Computed values

## N on Si's site near the interface of SiO2 on Si(001) (model 2), 3.1 Å into the Si from interface 1
TASK results
remark: one site in one model; the same calculation in HSE06 missed its lab check
0/-1 trap level above the silicon valence band edge: 0.77 eV

## silicon vacancy (V_Si) in the vicinity of the Si(001)-Si2N2O interface, d = 5.2 Å into Si from interface 1, 4 bonded Si neighbours
r2SCAN meta-GGA results
remark: one site in one model; a nearby site is lower; a lower state of another sort isn't counted; the same calculation in HSE06 missed its lab check
0/-1 trap level above the silicon valence band edge: 0.70 eV